First-principles data

1. AgSbO2 [P4mm]: r²SCAN+rVV10 hole mass (harmonic mean over directions) 0.698 m_e
2. ordered In0.2Ga0.4Al0.4As [Cm], (001) biaxial strain, ε = -2%: GGA-PBE hole mass (harmonic mean over directions) 0.116 m_e, energy relative to the unstrained cell 7.353 meV/atom, mean in-plane stress, positive in tension -2.389 GPa
3. PbMgSe2 [P3m1], on the lattice of PbCdSe2: DFT-LDA hole mass (harmonic mean over directions) 0.820 m_e
4. GaTaO4 (gallium orthotantalate) [Cmc21]: GGA-PBE (remark: doubtful) hole mass (harmonic mean over directions) 1.440 m_e
5. TlSbI4 [Cmmm]: revPBE+D3(BJ) hole mass (harmonic mean over directions) 0.364 m_e
6. ordered In0.25Ga0.25Al0.5N [P-42m]: r²SCAN+D3(BJ) hole mass (harmonic mean over directions) 0.527 m_e
7. Zr3TiSe8 [Pmm2]: GGA-PBEsol (remark: doubtful: the gap is so narrow that the bands may be inverted) hole mass (harmonic mean over directions) 0.240 m_e
8. Cd6MgSeTe6 [Cm]: GGA-PBE hole mass (harmonic mean over directions) 0.177 m_e